Simulation summary

[r2SCAN] Gd4VO4Se4 (C2/m): average volume per atom = 19.5 Å^3/atom
[r2SCAN] ScNb2C3 (Pnma): elastic modulus c44 = 186 GPa, elastic modulus c55 = 230 GPa, elastic modulus c66 = 186 GPa
[r2SCAN] Sr3Cu4Au2 (C2/m): shortest Cu–Cu bond length = 2.40 angstrom, closest Cu–Au contact distance = 2.58 angstrom, closest Sr–Cu contact distance = 3.22 angstrom
[HSE06] AmTlTe2 (R-3m): calculated direct band gap = 1.15 eV
[r2SCAN] Ca2Ir4CuGe3 (P-4m2): Ca 3d partial density of states at the Fermi level per eV per Ca atom = 0.20, Ir 5d partial density of states at the Fermi level per eV per Ir atom = 0.37, Cu 3d partial density of states at the Fermi level per eV per Cu atom = 0.21, Ge 4s partial density of states at the Fermi level per eV per Ge atom = 0.050, Ge 4p partial density of states at the Fermi level per eV per Ge atom = 0.25
[r²SCAN shifted to the HSE06 gap] monoclinic Gd2O3 (C2/m): direct absorption edge (α = 1 μm⁻¹) = 5.54 eV, calculated absorption onset relative to the band gap = 0.25 eV, direct absorption edge (α = 10 μm⁻¹) = 6.05 eV, α at 589 nm (direct transitions only) = 0.00 per μm, ideal solar cell efficiency η (thickness L = 0.5 μm, direct absorption) = 0.0 %
[r²SCAN+rVV10] Mg2LaSb2 (I4/mmm): formation energy from the elements = -0.75 eV atom⁻¹
[r²SCAN+rVV10] InTe2 (Cmcm) (remark: elastically unstable): elastic modulus c11 = 72.1 GPa, elastic modulus c12 = 30.7 GPa, elastic modulus c13 = 23.8 GPa, elastic modulus c22 = 44.4 GPa, elastic modulus c23 = 41.0 GPa, elastic modulus c33 = 113 GPa